First-principles data

rubidium copper chromium iodide (Rb2CuCrI6) in P-3m1 by r²SCAN -> average volume per atom 37.7 Å3/atom
ScMnF5 in C2/c by HSE06 -> average volume per atom 14.4 Å3/atom
Nb-Co compound Nb8Co in Fmmm, under 4 GPa by r²SCAN -> average volume per atom 16.9 Å3/atom
Gd-Ag-In compound Gd2Ag2In in P4/mbm by PET-OMat-S (machine-learned potential) -> average volume per atom 25.2 Å3/atom
MgLa2CrO6 in R-3, -0.8% biaxial strain in the (0001) plane by GGA-PBEsol -> average volume per atom 11.4 Å3/atom
europium tantalum sulfide (EuTaS4) in C2/c by SevenNet-0 (machine-learned potential) -> average volume per atom 23.4 Å3/atom
Li3SbSSe3 in R3m by GGA-PBEsol -> average volume per atom 30.4 Å3/atom
GdBa2SbO6 double perovskite by MACE-MPA-0 (machine-learned potential) -> average volume per atom 15.8 Å3/atom